Within GGA-PBEsol, InN6Sc2Y3 (space group C2/m, #12) is found to have a polycrystalline transverse sound velocity of 4.483 km/s and a ΘD (elastic) of 628.0 K. Within SevenNet-l3i5 (machine-learned potential), Ca4Ge3SiSr4 (space group I4mm, #107) is found to have a polycrystalline transverse sound velocity of 2.013 km/s and a ΘD (elastic) of 211.1 K. HfMo8TiV2 (space group Pmm2, #25) was studied in PET-OMat-S (machine-learned potential), where its polycrystalline transverse sound velocity equals 2.281 km/s and its ΘD (elastic) equals 299.0 K. Within PET-OMat-S (machine-learned potential), Co2IrMoSi3Ti2 (space group Pm, #6) is found to have a polycrystalline transverse sound velocity of 3.462 km/s and a ΘD (elastic) of 484.2 K. Within PET-OMat-S (machine-learned potential), AgCuHPS4 (space group P1, #1) is found to have a polycrystalline transverse sound velocity of 2.253 km/s and a ΘD (elastic) of 279.6 K. Within EAM (force field), CuFeNiPd8 (space group Cm, #8) is found to have a polycrystalline transverse sound velocity of 2.156 km/s and a ΘD (elastic) of 300.5 K. Within MACE-MPA-0 (machine-learned potential), Al12Nb3Ti (space group Im-3m, #229) is found to have a polycrystalline transverse sound velocity of 3.262 km/s and a ΘD (elastic) of 434.2 K. LaSeO3F (space group P-1) was studied in GGA-PBEsol, where its polycrystalline transverse sound velocity equals 1.873 km/s and its ΘD (elastic) equals 233.9 K. ScAl4As3Se3 (space group Pmm2) was studied in PET-OMat-S (machine-learned potential), where its polycrystalline transverse sound velocity equals 2.124 km/s and its ΘD (elastic) equals 238.6 K. Within GGA-PBEsol, Al4Ni3Ti (space group I4/mmm, #139) is found to have a polycrystalline transverse sound velocity of 3.830 km/s and a ΘD (elastic) of 541.2 K. Within EAM (force field), Ag4AlAu2Cu2 (space group Cm, #8) is found to have a polycrystalline transverse sound velocity of 1.828 km/s and a ΘD (elastic) of 244.1 K. CoPtCu4 (space group P-3m1) was studied in GGA-PBEsol, where its polycrystalline transverse sound velocity equals 2.599 km/s and its ΘD (elastic) equals 378.2 K.